{"compound": "amorphous In-Ga oxide (In:Ga = 1:2)", "system": "O atom (of a hydroxyl; neighbours Ga at 1.87 Å (which has 5 O), In at 2.18 Å (6 O); H at 0.984 Å; 0.98 Å from the defect) at interstitial H (charge +1; as a hydroxyl; nearest metals Ga at 2.5 Å, Ga at 2.6 Å, In at 2.7 Å, Ga at 2.7 Å and In at 2.9 Å)", "method": "r2SCAN ΔSCF", "remark": "a learned potential made the glass; includes a lasting rearrangement of the glass; without the cell's charged background, about 0.2 eV higher per unit of positive charge", "core-level O 1s binding-energy shift (relative to its element's mean in the defect-free film) [eV]": 1.12}
{"compound": "alpha-Al2O3", "space_group": "R-3c", "system": "vacancy of O next to a vacancy of O, charge -1, spin 1/2, about Ci symmetry", "method": "HSE06", "net spin on all the Al atoms [electrons]": 0.76, "net spin on all the O atoms [electrons]": 0.24}
{"compound": "the reaction SiFI2* → SiFI* + I* on Si-terminated NbSi2(10-12)", "method": "optB88-vdW//rev-vdW-DF2", "remark": "not checked against measurements", "reaction energy (each species adsorbed separately) [eV]": -0.37}
{"compound": "gaseous Hf(SiH3)(OMe)3", "system": "name: trimethoxo(silyl)hafnium", "method": "binary-encounter-Bethe (BEB) theory on Hartree-Fock orbitals with an ωB97M-V threshold", "remark": "not checked against measurements; Hartree-Fock's electronic state may differ from DFT's", "total electron-impact ionization cross section at 70 eV [Å²]": 20.8, "total electron-impact ionization cross section at 100 eV [Å²]": 20.5, "total electron-impact ionization cross section at 200 eV [Å²]": 16.5, "total electron-impact ionization cross section at 500 eV [Å²]": 9.86, "total electron-impact ionization cross section at 1000 eV [Å²]": 6.01}
{"compound": "first intermediate in the aqueous cleavage of the B-O bond of B(OH)F-OSi(OH)3 (a cluster model of borosilicate glass) by H3PO4", "system": "3 further explicit waters, etchant at 1 mol/L, associative path; at this point: adduct", "method": "B3LYP-D4/C-PCM", "B-O distance (bond to the leaving group) [Å]": 1.425}
{"compound": "gas-phase reaction MoBr3 → MoBr2 + Br", "method": "PBE0-D3(BJ)", "bond dissociation enthalpy at 298 K [kJ/mol]": 321.4, "reaction entropy at 298 K and 1 bar [J/(mol K)]": 137}
{"compound": "SiC", "space_group": "P6₃mc", "system": "4H phase, isotropic in-plane tensile strain in (112̄0), relaxed along the plane normal", "method": "r²SCAN", "volume change (at 12% biaxial strain) [%]": 23.7, "volume change (at 14% biaxial strain) [%]": 28.2, "volume change (at 16% biaxial strain) [%]": 32.7, "volume change (at 18% biaxial strain) [%]": 37.4, "volume change (at 20% biaxial strain) [%]": 42.2}
{"compound": "trimethylsilylated α-cristobalite SiO₂(101) (2.4 OSiMe3/nm², 2.4 OH/nm²)", "system": "surface Si atom (bonded to 4 O; 4.9 Å below the surface's top heavy atom; one of 4 alike)", "method": "r2SCAN on r2SCAN+rVV10 geometries", "remark": "one of several forms of this termination", "Bader charge of Si (ground state) [e]": 3.23, "Bader charge of Si (with the core hole, counting its charge) [e]": 3.50, "range of the initial-state Si 2p3/2 shifts over the like atoms (highest less lowest) [eV]": 0.05}
{"compound": "a-InGaZnO₄ obtained at a quenching rate of 270 K ps⁻¹", "system": "In atom (bonded to 6 O; 3.83 Å from the defect) at an O vacancy holding one H (charge -1; as H on metal; the missing O was bonded to 2 In and 1 Ga; nearest metals Zn at 1.7 Å, In at 2.0 Å, In at 2.5 Å, Zn at 3.0 Å and Ga at 3.5 Å)", "method": "r²SCAN", "remark": "not checked against measurements; a learned potential made the glass; it may ionize in a larger cell; metals trap two of the electrons, and in HSE06 such forms are almost never as stable as charge +1; without the cell's charged background, about 0.2 eV higher per unit of positive charge; with the core hole its sign may differ", "initial-state In 1s binding-energy shift (relative to its element's mean in the defect-free film) [eV]": -0.19, "initial-state In 1s binding-energy shift (relative to the same atom without the defect) [eV]": -0.11}
{"compound": "gas-phase electron-impact dissociative ionization e + W(CO)₂(PH₃) → W(CO)(PH₃)⁺ + CO + 2e", "method": "PBE0-D3(BJ)//ωB97X-D3(BJ)", "remark": "not checked against measurements", "thermochemical threshold energy at 0 K [eV]": 9.28}
{"compound": "rutile TiO2 with 1 Si for Ti in 8 formula units", "system": "(110) film clamped to the lattice of RuO2, space group P1, the ideal rutile cell's axes a ≤ b", "method": "r2SCAN+rVV10", "remark": "not checked against measurements; for one orientation of the dopants", "lattice constant a [Å]": 4.457, "lattice constant b [Å]": 4.459, "lattice constant c [Å]": 3.106, "volume per formula unit [Å³]": 30.86, "largest deviation of a cell angle from 90° [degrees]": 0.2}
{"compound": "the reactant complex of the gas-phase ligand exchange MoO2Cl2 + AlI3 → MoO2ClI + AlClI2", "system": "singlet", "method": "ωB97M-V//ωB97X-D3(BJ)", "remark": "not checked against measurements", "enthalpy at 298 K relative to the separated reactants [kJ/mol]": -74.0}
{"compound": "reaction W(NO)(g) + e⁻ → W(g) + NO⁺(g) + 2e⁻", "method": "ωB97M-V//ωB97X-D3(BJ)", "remark": "not checked against measurements; a ground state's spin is unsure; spin-contaminated", "thermochemical threshold energy at 0 K [eV]": 12.02}
{"compound": "SiHCl₂I → SiCl₂I + H (gas phase)", "method": "r2SCAN-D4//ωB97X-D3(BJ)", "remark": "not checked against measurements", "bond dissociation energy at 0 K [eV]": 3.54}
{"compound": "hexagonal GaN", "system": "substitutional silicon impurity at the nitrogen site, μ_tot(q = 0) = 1 μB, μ_tot(q = -1) = 0 μB", "method": "HSE06 + one-dimensional multiphonon theory", "remark": "from an extrapolated curve; other routes probably dominate; such values missed their lab check badly, and real capture can be far faster", "direct multiphonon capture cross-section at 300 K (hole capture at charge -1) [cm²]": 8.4e-20, "direct multiphonon capture cross-section at 150 K (hole capture at charge -1) [cm²]": 3.7e-20, "direct multiphonon capture cross-section at 450 K (hole capture at charge -1) [cm²]": 3.4e-19, "direct multiphonon capture coefficient at 300 K (hole capture at charge -1) [cm³/s]": 8.5e-13, "activation energy of the capture cross-section near 300 K (hole capture at charge -1) [eV]": 0.07}
{"compound": "(OH + H)/Ge(100)-(2×1) (one pair per dimer, all OH on one side of the row)", "system": "N atom (in C9H24HfN3; bonded to 2 C and Hf; one of 3 alike) of the adsorbed product of the step O-H* + Hf(NEtMe)4 → O-Hf(NEtMe)3* + HNEtMe, surface coverage 0.78 nm⁻²", "method": "PBEsol ΔSCF on r2SCAN+rVV10 geometries", "remark": "not checked against measurements; the product may have lower forms", "core-level N 1s binding-energy shift (relative to N bonded to 2 C and Hf in gaseous Hf(NEtMe)4) [eV]": -0.52}
{"compound": "In-Ga-O in the amorphous phase (In:Ga at. ratio 3:1)", "system": "O atom (bonded to 3 In at 2.02 to 2.08 Å), melt-quench model no. 1, without defects", "method": "LAK on r2SCAN geometries", "remark": "such values missed their lab check; a learned potential made the glass", "quadrupole coupling C_Q of ¹⁷O [MHz]": 4.89}
{"compound": "hydroxylated (1̄11) face of monoclinic-phase HfO₂ bearing 2.3 terminal and 2.3 bridging OH groups per square nanometer", "system": "Si atom (bonded to N and 3 C; one of 2 alike) of intact adsorbed SiMe3(NHSiMe3), surface coverage 0.76 nm⁻²", "method": "r2SCAN ΔSCF on r2SCAN+rVV10 geometries", "remark": "its lab check passed, but had no case like this", "core-level Si 2p3/2 binding energy (from the vacuum level of the adsorbate-free surface, calibrated to one measured line) [eV]": 105.85}
{"compound": "RuSi", "space_group": "Pm3̄m", "system": "ruthenium vacancy", "method": "r²SCAN", "relaxation volume (216-site supercell) [Å³]": -6.1, "distance from the vacant site to the nearest Si atom [Å]": 2.38}
{"compound": "zinc blende GaN with Si on 6.25% of the cation sites and compensating vacancies on 2.08% of the cation sites", "system": "stress-free, one quasi-random Ga44Si3N48 cell", "method": "r2SCAN+rVV10", "volume per cation site [Å³]": 22.29}
{"compound": "one Cu adatom at the A step of Ni(111), the step with a square microfacet", "method": "r2SCAN+rVV10", "remark": "this method missed its lab check on metal adatoms", "adsorption energy at the step's foot, from the free atom (negative if bound) [eV]": -4.090}
{"compound": "second intermediate in the aqueous cleavage of the Al-O bond of [Al(OH)3-OSi(OH)3]⁻ (a cluster model of a silicate of Al) by HF2⁻", "system": "3 further explicit waters, etchant at 1 mol/L, a path on which the metal first binds the new group; at this point: with the bond whole and a new group other than water on the metal", "method": "ωB97M-V/SMD//B3LYP-D4", "remark": "continuum solvation is poor at so high a charge", "Al-O Wiberg bond order (bond to the leaving group)": 0.51, "intrinsic atomic orbital charge on the central Al [e]": 1.46, "intrinsic atomic orbital charge on the leaving O [e]": -1.07}
{"compound": "amorphous In-Zn oxide (In:Zn = 1:3)", "system": "Zn atom (bonded to 3 O; to 4 O without the defect; 3.52 Å from the defect) at an O vacancy holding one H (charge -1; as H on metal; the missing O was bonded to 1 In and 3 Zn; nearest metals Zn at 1.9 Å, Zn at 2.0 Å, Zn at 2.1 Å, In at 2.1 Å and Zn at 3.0 Å)", "method": "r²SCAN", "remark": "such values missed their lab check; a learned potential made the glass; it may ionize in a larger cell; metals trap two of the electrons, and in HSE06 such forms are almost never as stable as charge +1", "quadrupole coupling C_Q of ⁶⁷Zn [MHz]": -20.8, "field-gradient asymmetry η": 0.59}
{"compound": "gas-phase reaction PhEt → cyclo[C(CHCH3)CHCHCHCHCH] + H", "system": "PhEt: ethylbenzene", "method": "optB88-vdW//PBE0-D3(BJ)", "remark": "not checked against measurements", "reaction enthalpy at 298 K [kJ/mol]": 351.4}
{"compound": "TiN(111) slab capped by a complete O plane in place of the next N plane, with one O–H bond per three capping O atoms", "system": "In atom (bonded to 3 C, and to O of the surface) of intact adsorbed InMe3, surface coverage 1.08 nm⁻²", "method": "r2SCAN ΔSCF on r2SCAN+rVV10 geometries", "remark": "not checked against measurements; an idealized termination", "initial-state part of the In 3d5/2 shift (relative to In bonded to 3 C in gaseous InMe3, after adding the adsorbate-free surface's work function) [eV]": -1.00}
{"compound": "tetragonal (P42/nmc) phase of ZrO₂ with cation-site Ga on 12.5% of cation sites and anion-site F on 6.25% of anion sites", "system": "fully relaxed Zr₂₈Ga₄O₆₀F₄ supercell, one special quasi-random structure", "method": "r2SCAN+rVV10", "remark": "not checked against measurements", "shortest edge of the pseudocubic cell [Å]": 5.061, "middle edge of the pseudocubic cell [Å]": 5.066, "longest edge of the pseudocubic cell [Å]": 5.246}
{"compound": "gas-phase ion-pair formation e⁻ + PCl2(OiPr) → PCl(OiPr)⁺ + Cl⁻ + e⁻", "method": "r2SCAN-D4//ωB97X-D3(BJ)", "remark": "not checked against measurements", "thermochemical threshold energy at 0 K [eV]": 7.25}
{"compound": "clean cobalt (0001) surface", "system": "reaction Hf(NMe2)4 → C8H23HfN4* + H* (by C-H scission; Hf(NMe2)4 = tetrakis(dimethylamido)hafnium) at a full inhibitor layer of 3-hexyne (bound by hexyne → C6H9* + ½ H2; 3.4 per nm²), simulation cell cross-section 1.47 nm²", "method": "r2SCAN+rVV10", "Bader charge of the reacting Co atom at the transition state [e]": 0.05, "Bader charge of the reacting C atom at the transition state [e]": 0.51, "Bader charge of the reacting H atom at the transition state [e]": -0.23}
{"compound": "dissociation of adsorbed (CH₃)₃CNH₂ into adsorbed (CH₃)₃CNH and H on Mo/N-terminated β-Mo₂N(001)", "method": "optB88-vdW//rev-vdW-DF2", "remark": "the same calculation in rev-vdW-DF2 missed its lab check", "activation barrier from the adsorbed reactant [eV]": 1.09, "energy of the transition state relative to the gas-phase reactant [eV]": -0.58}
{"compound": "BPSG (Si₂₈B₆P₄O₇₅ model, Si:B:P = 14:3:2)", "system": "reaction B-O + HF → B-F + H-O of one molecule with one B-O bond, minimum over the sampled bonds of this type", "method": "rev-vdW-DF2 on r2SCAN+rVV10 geometries", "remark": "the same calculation in r2SCAN+rVV10 missed its lab check on reaction energies; the glass is a bond-switching model; the attacked bond doesn't fully break", "reaction energy (from the free gas and the empty glass, negative if favourable) [eV]": -1.05}
{"compound": "CuAl2", "space_group": "I4/mcm", "system": "He migration by the interstitial mechanism", "method": "RPBE on rescaled r2SCAN geometries", "remark": "not checked against measurements", "migration barrier for diffusion along [001] (without zero-point energy) [eV]": 0.53, "migration barrier for diffusion along [001] (with zero-point energy from r2SCAN) [eV]": 0.52}
{"compound": "NiAl", "space_group": "Pm-3m", "system": "Cr on Al's site", "method": "r²SCAN", "remark": "not checked against measurements", "formation energy relative to that of Cr's most stable site (extreme Ni-rich limit, where a native defect costs no energy) [eV]": 0.00, "formation energy relative to that of Cr's most stable site (extreme Al-rich limit, where a native defect costs no energy) [eV]": 0.82, "formation energy relative to that of Cr's most stable site (chemical potentials midway between their two extremes) [eV]": 0.00}